First-principles data

With r²SCAN, we obtain for Ni2Se3(10-11) surface [R-3c] (film 10.0 angstroms in thickness) a surface energy of 0.6 J/m2.